Computed values

CaLiSbSiO6 [No. 86] by r2SCAN => density 4.98 g/cm^3, formation energy ΔEcp relative to the most competing phases 161 meV atom⁻¹, cohesive energy 5.18 eV/atom